* 8-formula-unit perovskite SrTiO<sub>3</sub> cell containing 1 Bi and 1 Li in place of Sr atoms, lowest arrangement found, stress-free, space group Pmm2, pseudocubic axes a ≤ b ≤ c, single domain at 0 K and fixed strain: DFT (LDA) (remark: the same calculation in r2SCAN+rVV10 missed its lab check; the cell is polar, so this may be a frozen ferroelectric's response; its symmetry isn't settled; omits the quantum motion that keeps real SrTiO3 non-polar) lower bound on the mean static permittivity 110, lower bound on the static permittivity along a 170, static dielectric tensor component ε<sub>bb</sub> 114, static relative permittivity along the c axis 57.8
* perovskite SrTiO3 with 1 N for O and 1 F for O in 8 formula units, lowest arrangement found, stress-free, space group P1, pseudocubic axes a ≤ b ≤ c, single domain at 0 K and fixed strain: r²SCAN+rVV10 with PBEsol's Born charges and ε∞ (remark: this method missed its lab check; a very soft mode makes the permittivity uncertain along one axis; functionals disagree on how polar it is; the cell is polar, so this may be a frozen ferroelectric's response; its symmetry isn't settled; omits the quantum motion that keeps real SrTiO3 non-polar) lower bound on the mean static permittivity 190, lower bound on the static permittivity along a 240, lower bound on the static permittivity along b 240, static relative permittivity along the c axis 96.3
* anatase-type TiO<sub>2</sub> containing 1 interstitial H and 1 Ti-site Y for every 16 formula units, lowest arrangement found, stress-free, space group Pm, the ideal anatase cell's axes a ≤ b, single domain at 0 K and fixed strain: DFT (LDA) (remark: the same calculation in r2SCAN+rVV10 missed its lab check; a very soft mode makes the permittivity uncertain along one axis; the cell is polar, so this may be a frozen ferroelectric's response; its symmetry isn't settled) lower bound on the mean static permittivity 43, lower bound on the static permittivity along a 50, static dielectric tensor component ε<sub>bb</sub> 55.2, static relative permittivity along the c axis 26.1
* rutile TiO2, (111) film clamped to the lattice of RhO2, space group C2/m, the ideal rutile cell's axes a ≤ b, single domain at 0 K and fixed strain: DFT-PBEsol (remark: the same calculation in r2SCAN+rVV10 missed its lab check; a very soft mode makes the permittivity uncertain normal to the film; its symmetry isn't settled; undoped rutile TiO2 comes out much too soft) lower bound on the mean static permittivity 260, lower bound on the static permittivity normal to the film 350, zero-frequency relative permittivity along a 139, static dielectric tensor component ε<sub>bb</sub> 139, lower bound on the static permittivity along c 520
* (111)-oriented SrTiO<sub>3</sub>/LaAlO<sub>3</sub> perovskite superlattice, period of 1 + 1 cation planes, relaxed to zero stress, I-4, pseudocubic frame with a ≤ b ≤ c, mechanically clamped single-domain response at 0 K: r²SCAN+rVV10 with PBEsol's Born charges and ε∞ (remark: this method missed its lab check; a very soft mode makes the permittivity uncertain normal to the layers; its symmetry isn't settled; omits the quantum motion that keeps real SrTiO3 non-polar) lower bound on the mean static permittivity 38, lower bound on the static permittivity normal to the layers 38.0, lower bound on the static permittivity along a 41, lower bound on the static permittivity along b 41, static relative permittivity along the c axis 32.0
* perovskite CaTiO3, (001) film at +1% biaxial strain, space group P21, pseudocubic axes a ≤ b, single domain at 0 K and fixed strain: DFT (LDA) (remark: the same calculation in r2SCAN+rVV10 missed its lab check; a very soft mode makes the permittivity uncertain normal to the film; functionals disagree on how polar it is; the cell is polar, so this may be a frozen ferroelectric's response; its symmetry isn't settled; r2SCAN+rVV10 overestimates undoped CaTiO3's permittivity) lower bound on the mean static permittivity 1200, lower bound on the static permittivity normal to the film 130, zero-frequency relative permittivity along a 1770, lower bound on the static permittivity along b 2500, lower bound on the static permittivity along c 130
* Hf-doped SrTiO<sub>3</sub> perovskite (1 Hf replacing Ti per 4 f.u.), (001) thin film at an equibiaxial strain of +3%, P2 phase, pseudocubic coordinates with a ≤ b, single-domain response at fixed strain and 0 K: DFT-PBEsol (remark: the same calculation in r2SCAN+rVV10 missed its lab check; a very soft mode makes the permittivity uncertain normal to the film; for one orientation of the dopants; the cell is polar, so this may be a frozen ferroelectric's response; its symmetry isn't settled; omits the quantum motion that keeps real SrTiO3 non-polar) lower bound on the mean static permittivity 89, lower bound on the static permittivity normal to the film 170, zero-frequency relative permittivity along a 51.6, static dielectric tensor component ε<sub>bb</sub> 51.6, lower bound on the static permittivity along c 170